Within harmonic transition-state theory on RPBE//rev-vdW-DF2, the reaction NH2* + O* → NH* + OH* on Mo(321) is found to have a log10 of the forward rate constant in s⁻¹ at 200 °C, per site at unit coverages of 0.4, a log10 of the forward rate constant in s⁻¹ at 300 °C, per site at unit coverages of 2.5, a log10 of the forward rate constant in s⁻¹ at 400 °C, per site at unit coverages of 4.0 and a log10 of the reverse rate coefficient in s⁻¹ per surface site at 300 °C, for unit coverages of the reacting species of 5.4.
the reaction RuCl4* + Al* → RuCl3* + AlCl* on Ru(0001) was studied in harmonic transition-state theory on rev-vdW-DF2 (remark: this method missed its lab check on barriers; further bonds break past the saddle), where its log10 of the forward rate constant in s⁻¹ at 200 °C, per site at unit coverages equals 9.3, its log10 of the forward rate constant in s⁻¹ at 300 °C, per site at unit coverages equals 9.9, its log10 of the forward rate constant in s⁻¹ at 400 °C, per site at unit coverages equals 10.3 and its log10 of the reverse rate coefficient in s⁻¹ per surface site at 300 °C, for unit coverages of the reacting species equals 6.4.